According to DFT-r2SCAN, hexagonal SiC (4H, P6₃mc) with 1.0×10²¹ Ga atoms/cm³ occupying 2.08% of the Si positions (periodic supercell, dopant charge state q = 0, h site next to 4 C, undoped r2SCAN cell parameters, site point group 3m, SOC not included) (remark: the same calculation in HSE06 missed its lab check; another form is close in energy, and other methods may prefer it) has a m_opt (pristine host, rigid-band model, equal hole density) of 1.08 m0 and an unscreened plasma energy of the undoped host in the rigid-band approximation at the same hole concentration of 1.13 eV.
According to RPBE, a S substitutional in alpha-Co (remark: this method missed its lab check) has a ΔE^f (hydrostatic, ΔV/V0 = -1.5%) of 22 meV, a ΔE^f (hydrostatic, ΔV/V0 = +1.5%) of -27 meV, a change in defect formation energy at -2% biaxial strain in the (001) plane of 39 meV, a change in defect formation energy at +2% biaxial strain in the (001) plane of -110 meV, a strain-induced shift in formation energy, uniaxial stress along [100], ε = -1% of 6 meV and a strain-induced shift in formation energy, uniaxial stress along [100], ε = +1% of -14 meV.
According to r2SCAN+rVV10, Al0.75Sc0.25N in the NaCl (B1) structure containing 8.33% zinc and 8.33% silicon on the metal sites (zero pressure, one Al28Sc12Si4Zn4N48 SQS) has an effective coordination number of aluminum of 5.8, an average bond length lav of Al of 2.049 Å, an effective coordination number of scandium of 5.8, an average bond length lav of Sc of 2.157 Å, an effective coordination number of zinc of 5.7 and an average bond length lav of Zn of 2.155 Å.
According to DFT-r2SCAN, an O atom (bonded to 1 In and 3 Zn; 2.53 Å from the defect) at an O vacancy holding one H (charge -1; as H on metal; the missing O was bonded to 2 In, 1 Ga and 1 Zn; nearest metals In at 2.1 Å, Ga at 2.1 Å, Zn at 2.2 Å, In at 2.3 Å and Zn at 3.3 Å) in amorphous InGaZnO4 (remark: such values missed their lab check; a learned potential made the glass; it may ionize in a larger cell; metals trap two of the electrons, and in HSE06 such forms are almost never as stable as charge +1) has a ¹⁷O quadrupole coupling constant (C_Q) of -1.93 MHz and an EFG asymmetry parameter η of 0.76.
At the DFT-HSE06 level, an Os-on-Si substitution in β-Si3N4 (total magnetic moment 2 μB for q = -4 and 1 μB for q = -5, metastable configuration at q = -4) (remark: one charge is never the lowest (negative U); an unsure charge correction; such values missed their lab check) shows a free-to-bound emission linewidth at 0 K (electron capture in charge state -4) of 0.52 eV and an emission linewidth at 0 K for hole capture by the -5 charge state of 0.50 eV.
According to DFT-HSE06, a near-interface Si vacancy in a pseudomorphic Si0.75Ge0.25/Si(001) heterostructure (2.1 Å into the Si0.75Ge0.25 from interface 1, site bonded to 4 Si) (remark: one site in one model) has a net magnetic moment (spin only) in charge state -2 of 0.00 μB and a R_min(Si-Si) across the vacancy (charge -2) of 2.58 Å.
At the r2SCAN+rVV10 level, HfI4 adsorbed on a full inhibitor layer of ethanol (bound by EtOH → C2H5O* + ½ H2; 6.7 per nm²), less one molecule per cell, on clean W(110) (cell footprint 1.48 nm²) (remark: the reference layer relaxed to a lower form) shows a shortest Hf–H distance between the molecule and an inhibitor (Hf in the molecule, H in the inhibitor) of 3.04 Å, a Δz of the precursor's Hf from the undisturbed layer's top heavy atom, positive above it of 3.2 Å and a Bader net charge of the adsorbate of -0.13 e.
At the r2SCAN-D4//ωB97X-D3(BJ) level, gaseous ZrO(OH)⁻ (singlet, anion of: hydroxooxozirconium) shows an electronic energy of the triplet state with respect to the singlet state of 0.20 eV.
According to a collision-limit estimate on CCSD(T)//PBE0-D3(BJ), the gas-phase reaction BHF2 → BF2 + H (remark: not checked against measurements) has a log10 of the upper limit to the high-pressure-limit rate constant (s⁻¹) at 200 °C of -33.5, a log10 of the upper limit to the high-pressure-limit rate constant (s⁻¹) at 300 °C of -24.7 and a log10 of the upper limit to the high-pressure-limit rate constant (s⁻¹) at 400 °C of -18.5.
At the r2SCAN on r2SCAN+rVV10 geometries level, a free-standing (001) slab of polar orthorhombic (Pca21) Hf0.5Zr0.5O2 with 4 cation layers (polar axis: c, cation order: alternating Hf/Zr planes, H2O uptake per face: 2 per 26 Å² cell, face labels: by as-cut polarization) (remark: the same calculation in r2SCAN+rVV10 missed its lab check; the film left that phase as it relaxed, and what it became depends on the search; rough, as the bare film leaves this phase) shows a [E(slab + n H2O) − E(bare slab) − n E(H2O)]/n of -1.410 eV.
According to CCSD(T)//ωB97X-D3(BJ), electron-impact dissociative attachment of CFCl2I gas forming CFCl2 and I⁻ (remark: not checked against measurements) has a thermochemical threshold Eth(0 K) of -1.08 eV.
According to r2SCAN+rVV10, Pca2₁ HfO2 with 3.12% Ta on cation sites and 1.56% N on anion sites (fully relaxed at zero stress, one Hf31TaO63N special quasirandom structure, uniform switching path that exchanges the polar and spacer layers) (remark: this method missed its lab check; another path to the same state is lower; real films switch at far lower fields) has an intrinsic Ec from the steepest slope of the path (forward) of 15.8 MV/cm and a theoretical intrinsic coercivity from the steepest slope of the polarization-reversal path, backward of 15.9 MV/cm.
At the scalar-relativistic PBE0 level, a free pair of neutral sulfur and argon atoms (ΔE = E_pair − ΣE_atom, lowest electronic state identified) (remark: not checked against measurements) shows an interaction energy at a separation of 0.45 Å of 938.4 eV, an interaction energy at a separation of 0.5 Å of 703.9 eV, an interaction energy at a separation of 0.6 Å of 428.0 eV, an interaction energy at a separation of 0.7 Å of 281.8 eV, an interaction energy at a separation of 0.8 Å of 191.5 eV and an interaction energy at a separation of 0.9 Å of 127.7 eV.
According to LAK on r2SCAN geometries, an O atom (bonded to 1 Ga and 2 Zn; to 1 Ga and 3 Zn without the defect; 2.74 Å from the defect) at an O vacancy (charge 0; the missing O was bonded to 1 Ga and 2 Zn; nearest metals Ga at 1.6 Å, Zn at 1.6 Å, Zn at 2.8 Å, Zn at 3.0 Å and Zn at 3.3 Å) in amorphous phase of In-Ga-Zn-O with 2:1:1 cation stoichiometry (remark: such values missed their lab check; a learned potential made the glass) has a ¹⁷O quadrupole coupling constant (C_Q) of 4.22 MHz.
At the B2GP-PLYP-D3(BJ)//ωB97X-D3(BJ) level, the gas-phase dissociation Co(EtCp)2 → Co(EtCp) + EtCp (remark: not checked against measurements) shows a BDE(0 K) of 3.83 eV.
At the transition-state theory on optB88-vdW//r2SCAN+rVV10 level, bis(ethylbenzene)molybdenum adsorbed on a full inhibitor layer of butylphosphonic acid (bound by BuPO3H2 + OH* → PC4H10O3* + H2O; 5.4 per nm²), less one molecule per cell, on amorphous Al2O3 film surface with an areal OH density of 7.2/nm² (1.11 nm² surface unit cell, gas-phase pressure of 10 Pa) (remark: not checked against measurements; crowded by its periodic images; one patch of a glass that a learned potential made; the reference layer relaxed to a lower form; the slab has a lower form; with estimated vibrations) shows a log10 θ_mol,eq (fractional, non-reactive) at 250 °C of -3.1.
At the PBE0-D3(BJ) level, gaseous YCp3 shows a r_min(Y–C), centre to ligand of 2.656 Å, a d_max(Y-C), center to ligand of 2.710 Å, an intrinsic atomic orbital partial charge on the central yttrium of 1.26 e and a q_Bader(Y), central atom of 1.95 e.
According to rev-vdW-DF2, a coherently strained V film on bare TiN(100) (remark: the same calculation in r2SCAN+rVV10 missed its lab check on wetting) has an energy cost per film atom of growing monolayer 1 from strain-free bulk metal (negative when wetting is favoured) of 1.12 eV, an incremental formation energy per atom of layer 2 vs. unstrained bulk metal of -0.50 eV, an incremental formation energy per atom of layer 3 vs. unstrained bulk metal of -0.23 eV and an excess surface energy of the monolayer-covered substrate over the bare substrate, bulk-metal reference of 2.00 J/m2.
According to LAK on r2SCAN geometries, an H atom (neighbours Ga at 1.69 Å (which has 3 O), Ga at 1.87 Å (4 O); nearest O at 2.40 and 2.47 Å; H at 2.22 Å) at an O vacancy holding two H (charge 0; as two H on metals; the missing O was bonded to 3 Ga; nearest metals Ga at 1.6 Å, Ga at 1.8 Å, Ga at 2.7 Å, Ga at 2.8 Å and Ga at 3.4 Å) in amorphous Ga2O3 (remark: such values missed their lab check, which had only other elements; a learned potential made the glass) has a ²H quadrupole coupling constant C_Q of 0.057 MHz and an EFG asymmetry parameter η of 0.19.
According to r2SCAN+rVV10//rev-vdW-DF2, the reaction MoCp(CO)* → Mo(CO)* + (Cp)* on Mo(110) (remark: this method puts whole depositions too far uphill; close to its periodic image, so may depend on the cell's size) has a reaction energy at infinite separation of the adsorbed species of 0.40 eV.
According to r2SCAN-D4//rev-vdW-DF2, solid Ga(C9H11F6N2O)(Me)2 (C9H11F6N2O has SMILES CN(C)CCN=C(C=C([O-])C(F)(F)F)C(F)(F)F) (P21/c molecular crystal, 4 f.u. per primitive unit cell, hypothetical packing using the In analogue as template, disorder reduced to one ordered configuration) (remark: the same calculation in rev-vdW-DF2 missed its lab check on differences between like compounds) has a magnitude of the static lattice energy (vibrations neglected) of 102.1 kJ/mol, an enthalpy change on sublimation at 298 K of 96.0 kJ/mol and a D4 dispersion correction to the static sublimation energy of 60.0 kJ/mol.
At the ωB97M-V without VV10//ωB97X-D3(BJ) level, gaseous Mo(C2H4)(CO)3 (name: tricarbonyl(ethylene)molybdenum) (remark: not checked against measurements) shows a mean static electronic polarisability of 17.7 Å^3.
According to DFT-HSE06, an O-on-As substitution next to a Ga monovacancy in zinc blende GaAs [F-43m] (charge -1, spin 1/2, about Cs symmetry, nucleus: Ga with 4 As at 2.46 to 2.50 Å, 2.47 Å from the atom with the most spin, mean of 2 alike) has a Voronoi spin population of the atom of 0.037 electrons, a s contribution to the site's PAW-sphere spin magnetisation of 0.003 electrons, a PAW-sphere p spin population of the atom of 0.024 electrons and an atomic d spin population ρd (PAW sphere) of 0.006 electrons.
At the ωB97M-V/SMD//B3LYP-D4 level, the solution-phase process HF + [B(OH)4]⁻ → H2O + [BF(OH)3]⁻ (solvent: water) (non-ionized species at 1 mol·L⁻¹ in pure water, solvent not modeled explicitly) (remark: ωB97M-V favors borates' fluorination far too much, to judge by measurements; the continuum hydrates HF too weakly) shows a Gibbs free energy change for the reaction at 25 °C of -56.5 kJ/mol and an electronic energy change of the reaction of -64.0 kJ/mol.